## gas-phase reaction HfCp2Cl2 + SiH3OSiOSiH3 → Hf(SiCl(OSiH3)2)Cp2Cl, second reactant: a molecular model of a twofold Si, which is a silylene; surface modeled: silica
transition-state theory with Eckart tunneling on ωB97M-V//ωB97X-D3(BJ) results
remark: not checked against measurements; overstated, as the saddle lies below the reactants
log10 of the ratio of reaction rate to collision rate at 100 °C in the high-pressure limit: -4.4
log10 of the ratio of reaction rate to collision rate at 200 °C in the high-pressure limit: -4.9
log10 of the ratio of reaction rate to collision rate at 300 °C in the high-pressure limit: -5.3
log10 of the ratio of reaction rate to collision rate at 400 °C in the high-pressure limit: -5.5

## gas-phase abstraction Ir(MeCp)(cod) + CH3 → Ir(cyclo[CH2CH2CHCHCH2CHCHCH])(MeCp) + CH4, cod: 1,5-cyclooctadiene
transition-state theory with Eckart tunneling on ωB97M-V//ωB97X-D3(BJ) results
remark: not checked against measurements
log10 of the ratio of reaction rate to collision rate at 100 °C in the high-pressure limit: -8.6
log10 of the ratio of reaction rate to collision rate at 200 °C in the high-pressure limit: -7.8
log10 of the ratio of reaction rate to collision rate at 300 °C in the high-pressure limit: -7.2
log10 of the ratio of reaction rate to collision rate at 400 °C in the high-pressure limit: -6.8

## amorphous Al2O3 with 7.2 OH per nm², reaction [C2H5O]* + Mo(PhEt)2 → [C2H5O]Mo(PhEt)* + PhEt (Mo(PhEt)2 = bis(ethylbenzene)molybdenum) at a full inhibitor layer of ethanol (bound by EtOH + OH* → C2H5O* + H2O; 5.4 per nm²), 1.11 nm² cell, gas at 10 Pa
transition-state theory on optB88-vdW//r2SCAN+rVV10 results
remark: not checked against measurements; an unconfirmed saddle; one patch of a glass that a learned potential made; the slab has a lower form; with estimated vibrations
log10 of the reaction probability at 250 °C: -23.8

## non-crystalline SiO2 with 4.1 surface OH groups per square nanometer, reaction [C4H9O3P]H* + MoCl5 → [C4H9O3P]MoCl4* + HCl at a full inhibitor layer of butylphosphonic acid (bound by BuPO3H2 + OH* → PC4H10O3* + H2O; 3.4 per nm²), less one molecule per cell,, cell footprint 1.45 nm², gas pressure set to 10 Pa
transition-state theory on optB88-vdW//r2SCAN+rVV10 results
remark: not checked against measurements; no saddle was found; one patch of a glass that a learned potential made; the products lie above the transition state; the slab has a lower form; with estimated vibrations
log10 of the reaction probability at 400 °C: 0.0